YNiGe2 in #166 by PET-OMat-S (machine-learned potential) → bulk elastic modulus 98 GPa
CaMgGa2Al in #22 by LDA → electronic DOS in a window of about ±0.4 eV centered on the Fermi energy 0.266 states/eV per atom
Sn3Pb3Si2 in #156, +1% (0001) biaxial strain by LDA (remark: without LO-TO splitting) → highest phonon wavenumber at q = 0 (without LO–TO splitting) 414 cm-1
TiRuGe in P-62m by MACE-MPA-0 (machine-learned potential) (remark: doubtful: it relaxed to a cell whose proportions differ from the given one's by over 8%) → elastic tensor component C44 80.14 GPa, Poisson's ratio (Hill) 0.353, longitudinal sound velocity vl (polycrystalline) 5.673 km s⁻¹, aggregate shear-wave velocity VS 2.705 km s⁻¹, elastic Debye temperature θD 366.6 K
TiMoSi in Ima2 by PBEsol → resistivity ρ at 300 K 51.7 μΩ-cm
BaMnO2 in #63, in the unit cell of BaCuO2 by r²SCAN → calculated band gap 0.00 eV
BaNb2O6 (barium metaniobate) in #12 by HSE06 → mean distance between the barium site and the 6 closest atoms 2.661 angstrom
Cs4AuAgAs2 in #12 by r²SCAN → mean distance between the silver site and the 2 closest atoms 2.536 angstrom
SnGeSTe in #6, +1% (100) biaxial strain by PBEsol → E(ε) − E(0) 1.162 meV/atom, mean in-plane stress σ∥ (positive = tensile) 0.681 GPa
Mg2CdZn2Te5 in #160 by MS0 → electron effective mass 0.13 m_e
ordered AlSe0.5S0.5 in #10 by r2SCAN+D3(BJ) → harmonic mean of the directional hole effective masses 0.558 m_e, Γ-point frequency of the computational cell's topmost phonon branch 483.8 cm-1
Na3Sr3P2Sb in #189 by r2SCAN+D3(BJ) → cell volume per atom 26.7 Å³/atom
LaCuOS (lanthanum copper oxysulfide) in #129 by r²SCAN → calculated direct gap Eg,dir 1.965 eV [experiment: band gap = 3.1 eV (298 K)]
La3YSb4 in Cmmm by r²SCAN (remark: without LO-TO splitting) → highest phonon wavenumber at q = 0 (without LO–TO splitting) 155 cm-1
La2CuZn in #160 by r2SCAN+D3(BJ) → elastic tensor component C13 12.00 GPa, elastic tensor component C33 27.92 GPa, elastic tensor component C44 21.03 GPa, Poisson's ratio (Hill) 0.173, longitudinal sound velocity vl (polycrystalline) 2.958 km s⁻¹, aggregate shear-wave velocity VS 1.861 km s⁻¹
MgAu2F8 in C2/m by r2SCAN+D3(BJ) (remark: doubtful) → harmonic mean of the directional hole effective masses 4.628 m_e